DFT results

We ran r2SCAN on the point defect $\mathrm{V_{Rh}}^{0}$ (site 3 of 3) in Sn$_3$Rh$_4$Ca$_2$Sb (P$\bar{4}$m2) (supercell of 30 atoms) and found that its mean outward shift of the defect site's first shell of neighbours is -0.102 Å and its largest shift of a host atom is 0.152 Å.

We ran r2SCAN on a neutral Zr-on-Pt antisite in Zr2PtGa3 (P63/mmc) (36-atom cell) and found that its mean outward shift of the defect site's first shell of neighbours is 0.095 Å and its largest shift of a host atom is 0.095 Å.